Calculations on H2 adsorbed on amorphous Ta2O5 with 4.7 OH per nm², carrying the product of O-H* + Ru(acac)2(CO)2 → O-Ru(acac)(CO)2* + Hacac (1.27 nm² surface unit cell) with rev-vdW-DF2//r2SCAN+rVV10 (remark: not checked against measurements; one patch of a glass that a learned potential made; the precursor's own reaction is doubtful; the reference surface relaxed to a lower form; the slab has a lower form) yield a molecular adsorption energy (negative if bound) of -0.08 eV. Calculations on Mo(CO)6 adsorbed on a full inhibitor layer of butyltrihydroxysilane (bound by Si(nBu)(OH)3 → SiC4H11O3* + ½ H2; 5.2 per nm²), less one molecule per cell, on Mo (110), bare (1.54 nm² surface unit cell) with rev-vdW-DF2//r2SCAN+rVV10 (remark: not checked against measurements; the reference layer relaxed to a lower form) yield a molecular adsorption energy (negative if bound) of -0.38 eV. With r2SCAN+rVV10, we obtain for (cyclopentadienyl)tris(dimethylamido)hafnium adsorbed on a full inhibitor layer of 1-octanethiol (bound by OctSH → C8H17S* + ½ H2; 6.1 per nm²), less one molecule per cell, on W (110), bare (1.48 nm² surface unit cell) (remark: not checked against measurements) a molecular adsorption energy (negative if bound) of -0.60 eV. With r2SCAN+rVV10, we obtain for H2 adsorbed on amorphous Al2O3 with 7.2 OH per nm², carrying the product of O-H* + RuCpEt(CO)2 → O-RuEt(CO)2* + CpH (1.11 nm² cell) (remark: not checked against measurements; one patch of a glass that a learned potential made; the precursor's own reaction is doubtful; the slab has a lower form) a molecular adsorption energy (negative if bound) of -0.05 eV.